Calculated properties

formula  space group  case  theory  remark  result
ScAlN2  P4/mmm  +1% uniaxial strain along [100]  B3LYP  -  theoretical electronic band gap 2.3 eV
BaGaGeH  P3m1, No. 156  in the unit cell of SrGaGeH  GGA-PBE  -  elastic stiffness coefficient c33 77.52 GPa; elastic stiffness coefficient c44 49.31 GPa; Voigt-Reuss-Hill Poisson ratio ν_VRH 0.222; longitudinal sound velocity v_l (polycrystalline) 4.575 km s⁻¹; transverse sound velocity v_t of the polycrystalline aggregate 2.735 km s⁻¹; Θ_D (elastic) 331.7 K
InAl2Sb3  P3m1, No. 156  uniaxial strain ∥ [1-100]: +1.5%, transverse dimensions constant  GGA-PBE  -  energy difference ΔE with respect to the unstrained lattice 1.829 meV atom⁻¹; axial stress under uniaxial loading (tensile positive) 1.203 GPa
NaSr2O6Br  Fm-3m, No. 225  -  GGA-PBEsol  -  theoretical electronic band gap 1.0 eV
InGaZnO4  R3m, No. 160  biaxial ε_∥ = -1.5%, (0001) plane  GGA-PBE  -  volume per atom 12 Å³ per atom
Sr2CaWO6  Fm-3m  -  LDA  doubtful: it includes the strain energy of another functional's geometry  formation energy per atom -3.1 eV per atom
GeSi5N8  Pm  +2% uniaxial strain along [010]  GGA-PBE  -  volume per atom 11 Å³ per atom
Au3Se2  P4mm, No. 99  -  PET-OMat-S (machine-learned potential)  without LO-TO splitting  highest-frequency Γ mode without LO–TO splitting 167 cm⁻¹
Pt2Ge  P6_3/mmc, No. 194  -  GGA-PBEsol  -  mass per unit volume 16.75 g/cm3; ⟨d_NN⟩ 2.573 angstrom; lattice parameter a 4.212 angstrom; c 5.972 angstrom; mean first-shell distance at the Pt site 2.824 angstrom
Mo4SeTe7  P3m1, No. 156  uniaxial strain ∥ [1-100]: +1%, transverse dimensions constant  GGA-PBEsol  -  theoretical electronic band gap 0.4 eV
SiGe  P-6m2, No. 187  biaxial ε_∥ = -1.5%, (10-10) plane  MS2  -  volume per atom 21 Å³ per atom
TiWCP  R3m, No. 160  -  r²SCAN  -  mean density of states in a window of roughly ±0.2 eV centred on E_F 0.505 states/eV per atom; mean Fermi speed 4.065 10⁵ m/s
ZnAl2CGe  P3m1, No. 156  -  PET-OMAD-S (machine-learned potential)  -  volume per atom 16 Å³ per atom
TaNb3Se6  Pm, No. 6  biaxial ε_∥ = +2%, (001) plane  GFN1-xTB (tight binding)  -  volume per atom 19 Å³ per atom
TiAgAl2  P4/mmm  -  EAM (force field)  doubtful: it relaxed to a cell whose proportions differ from the given one's by over 8%; without LO-TO splitting  highest-frequency Γ mode without LO–TO splitting 273 cm⁻¹
Sn2GeSeTe2  P3m1  -  PBE0@PBE  -  theoretical electronic band gap 1.1 eV